1. monoclinic ZrNbB2 [No. 5], N incorporated on the B sublattice (N_B) (9-fold site), on 1 of 14 sublattice sites: MS-PBEl mean density of states in a window of roughly ±0.4 eV centred on E_F 0.326 states/eV per atom
2. orthorhombic Sr2Pd5Au5 [No. 47]: HSE03 mean density of states in a window of roughly ±0.4 eV centred on E_F 0.291 states/eV per atom